Compound; Symmetry; Functional; Remark; Mixing enthalpy with respect to P4/mmm NbPtAl2 and P4/mmm TaPtAl2 [meV atom⁻¹]
TaNb2Pt3Al6; Cmmm; AM05; doubtful: the cell and its end members may not have kept one structure; 0.935